BEEF-vdW against the same mixture relaxed again run on eta-Ti₄Co₂O, compare: mixture finished: BEEF-vdW energy relative to the mixture of competing phases = -26 meV per atom
BEEF-vdW against the same mixture relaxed again run on Fe₂Co₆H (No. 225), compare: mixture finished: BEEF-vdW energy relative to the mixture of competing phases = 82 meV per atom